PBEsol on HSE06 geometries run on silicon, substitutional iron, charge 0, spin 2, about Cs symmetry, nucleus: Si with 4 Si at 2.34 to 2.36 Å, 3.87 Å from the atom with the most spin, mean of 2 alike (remark: not a gapped ground state in this method; the isotropic part lacks core polarization) finished: isotropic ²⁹Si hyperfine parameter A_iso = -4.95 MHz, A_dip(²⁹Si) (A∥ = A_iso + 2A_dip) = -0.91 MHz
r2SCAN on HSE06 geometries run on β-Si3N4 (P63/m), interstitial Ti, charge +1, spin 3/2, about S6 symmetry, nucleus: Si with 4 N at 1.73 to 1.74 Å, 4.53 Å from the atom with the most spin, mean of 6 alike (remark: the isotropic part lacks core polarization) finished: isotropic ²⁹Si hyperfine parameter A_iso = -0.78 MHz, A_dip(²⁹Si) (A∥ = A_iso + 2A_dip) = 0.14 MHz
DD-PBE0 on HSE06 geometries run on 4H-silicon carbide, boron replacing carbon, 4H polytype, charge +1, spin 1, on the quasi-cubic site of C, about Cs symmetry, nucleus: Si with 3 C at 1.87 to 1.88 Å and 1 B at 2.01 Å, 2.01 Å from the atom with the most spin (remark: the ground state is unsure; the isotropic part lacks core polarization) finished: isotropic ²⁹Si hyperfine parameter A_iso = 2.51 MHz, A_dip(²⁹Si) (A∥ = A_iso + 2A_dip) = -7.99 MHz
DD-PBE0 on HSE06 geometries run on alpha-quartz SiO2 (P3221), Hf on Si's site next to interstitial O, charge -1, spin 1/2, about C1 symmetry, nucleus: Si with 4 O at 1.59 to 1.63 Å, 2.96 Å from the atom with the most spin (remark: the isotropic part lacks core polarization) finished: isotropic ²⁹Si hyperfine parameter A_iso = 1.31 MHz, A_dip(²⁹Si) (A∥ = A_iso + 2A_dip) = -0.44 MHz